Crystal, Symmetry, System, Functional, Remark, "E_site (hexagonal stacking, 1.2 Å from the fault midplane toward the anion face) [eV]", "E_site at d = 2.0 Å from the fault center (cation-face side, cubic layer) [eV]"
GaP, F-43m, "Cd replacing Ga at the coherent twin interface with (111) twin plane, a rotation twin, charge -1, relative to its site in the bulk on the polar fault's lower-energy side", PBEsol on rescaled r²SCAN geometries (VASP), not checked against measurements; uncertain by about 0.005 eV from the potential step across the fault, -0.020, -0.001